Calculated properties

Within PBE+D3(BJ), ordered Hf0.5Zr0.5I4 [P2] is found to have an energy of formation of -1.24 eV/atom. A (010)-oriented surface of arsenopyrite (iron sulfarsenide) (11.2 Å film) was studied in PBE (remark: doubtful: the gap is so narrow that the bands may be crossed or inverted), where its calculated smallest direct gap equals 0.333 eV. Experimentally, bulk FeAsS (P21/c) has a band gap of 0.78 eV. Within PBE, a (100) film of SiO2 (about 8 Å thick, with S for the outermost O) is found to have an electron affinity of 2.11 eV. Within PBEsol, an O_N center in δ-tungsten mononitride (1 in 18) is found to have a density of states within about 0.4 eV of the Fermi level of 0.455 states/eV per atom.